AFQMC on cohesion (with the RPA's size correction) gives rhombohedral Ba1 Cd1 F1 P1 in R-3m an E_coh (AFQMC) of 3.80 eV atom⁻¹ and a correlation share of E_coh of 36 %.
AFQMC on cohesion (with the RPA's size correction) gives δ-K3AlF6 an E_coh (AFQMC) of 4.58 eV atom⁻¹ and a correlation share of E_coh of 26 %.
AFQMC on cohesion (with the RPA's size correction) gives orthorhombic B2 C1 Li1 N1 in Pnma an E_coh (AFQMC) of 5.61 eV atom⁻¹ and a correlation share of E_coh of 33 %.
AFQMC on cohesion (with the RPA's size correction) predicts that tetragonal Hg1 Mg1 P4 Si2 in I-4 has an E_coh (AFQMC) of 3.55 eV atom⁻¹ and a correlation share of E_coh of 48 %.
AFQMC on cohesion (with the RPA's size correction) predicts that tetragonal Ba1 S1 Se2 in P-421m has an E_coh (AFQMC) of 3.77 eV atom⁻¹ and a correlation share of E_coh of 46 %.
AFQMC on cohesion (with the RPA's size correction) gives tetragonal O2 Rb1 Tl1 in I-42d an E_coh (AFQMC) of 3.26 eV atom⁻¹ and a correlation share of E_coh of 60 %.
AFQMC on cohesion (with the RPA's size correction) gives tetragonal Ag1 In1 S4 Zn2 in I-42m an E_coh (AFQMC) of 3.32 eV atom⁻¹ and a correlation share of E_coh of 41 %.
AFQMC on cohesion (with the RPA's size correction) predicts that rhombohedral Li1 Se1 Te1 Y1 in R3m has an E_coh (AFQMC) of 4.50 eV atom⁻¹ and a correlation share of E_coh of 31 %.
AFQMC on cohesion (with the RPA's size correction) predicts that tetragonal Be4 Ca1 Mg1 P4 in I-4m2 has an E_coh (AFQMC) of 3.81 eV atom⁻¹ and a correlation share of E_coh of 37 %.
AFQMC on cohesion (with the RPA's size correction) predicts that trigonal Ca1 Mg1 Te2 in P3m1 has an E_coh (AFQMC) of 3.40 eV atom⁻¹ and a correlation share of E_coh of 32 %.